{"formula": "Pd5IrGeSi2", "sg": "Amm2", "xc": "BLYP", "density of states within about 0.2 eV of the Fermi level [states/eV per atom]": 0.360}
{"formula": "ordered InAs0.5Sb0.5", "sg": "C222", "case": "uniaxial strain ∥ [100]: -1%", "xc": "DFT (PBEsol)", "density of states within about 0.2 eV of the Fermi level [states/eV per atom]": 0.398, "energy relative to the unstrained cell [meV/atom]": 0.520, "uniaxial stress, positive in tension [GPa]": -0.665}
{"formula": "AlMn2P2", "sg": "Cmmm", "xc": "DFT (PBEsol)", "density of states within about 0.2 eV of the Fermi level [states/eV per atom]": 0.757, "spin polarisation near the Fermi level [%]": -2.78, "largest spin moment on one atom [μB]": 1.900}
{"formula": "D022 Al3Ta", "sg": "I4/mmm", "case": "uniaxial strain ∥ [110]: +2%", "xc": "DFT (LDA)", "density of states within about 0.2 eV of the Fermi level [states/eV per atom]": 0.150, "mean Fermi velocity [10⁵ m/s]": 3.391, "energy relative to the unstrained cell [meV/atom]": 5.887, "uniaxial stress, positive in tension [GPa]": 5.959}
{"formula": "Ni2CoRu", "sg": "R-3m", "case": "constrained to the FeCoNi2 lattice", "xc": "DFT (PBE)", "density of states within about 0.2 eV of the Fermi level [states/eV per atom]": 1.230, "mean Fermi velocity [10⁵ m/s]": 3.097, "spin polarisation near the Fermi level [%]": -31.31, "largest spin moment on one atom [μB]": 1.636}
{"formula": "Ni2Co4MoTa", "sg": "Amm2", "case": "ε_biax = +1.6% in the (010) plane", "xc": "DFT (PBE)", "density of states within about 0.2 eV of the Fermi level [states/eV per atom]": 0.855, "spin polarisation near the Fermi level [%]": -34.86, "largest spin moment on one atom [μB]": 0.252}
{"formula": "ScTiLa2O6", "sg": "P4/mmm", "xc": "DFT (r2SCAN)", "density of states within about 0.2 eV of the Fermi level [states/eV per atom]": 0.432}
{"formula": "MoP", "sg": "P-6m2", "case": "-2% biaxial strain in the (10-10) plane", "xc": "vdW-DF-cx", "density of states within about 0.2 eV of the Fermi level [states/eV per atom]": 0.393, "mean Fermi velocity [10⁵ m/s]": 6.193, "energy relative to the unstrained cell [meV/atom]": 17.82, "mean in-plane stress, positive in tension [GPa]": -9.954}